DFT results

- amorphous InGaZnO4 (cooled at 3 K/ps), O atom (bonded to 1 In, 1 Ga and 2 Zn; 3.69 Å from the defect) at interstitial H (charge -1; as H on metal; nearest metals Zn at 1.8 Å, In at 2.0 Å, Zn at 2.1 Å, Ga at 3.1 Å and Ga at 3.4 Å): LAK on r2SCAN geometries (remark: such values missed their lab check; a learned potential made the glass; usually not the lowest form at this charge; includes a lasting rearrangement of the glass) C_Q(¹⁷O) -2.21 MHz
- amorphous Ga2O3, O atom (bonded to 3 Ga; 2.93 Å from the defect) at an O vacancy holding two H (charge +2; as one H on metal and a hydroxyl; the missing O was bonded to 3 Ga; nearest metals Ga at 1.8 Å, Ga at 1.9 Å, Ga at 2.4 Å, Ga at 3.1 Å and Ga at 3.5 Å): HSE06 on r2SCAN geometries (remark: such values missed their lab check; a learned potential made the glass) C_Q(¹⁷O) 5.41 MHz